bare (110)-oriented molybdenum surface, Ta atom (bonded to 5 F, and to Mo of the surface) of intact adsorbed TaF5, at a coverage of 0.89/nm²; r2SCAN+rVV10 (remark: partly dissociated, with a bond stretched by over 18%); minimum Ta–F bond length 1.87 Å; longest Ta–F bond 2.26 Å; tantalum–molybdenum bond distance to the surface 2.58 Å; perpendicular height above the outermost heavy atom of the adsorbate-free substrate 2.3 Å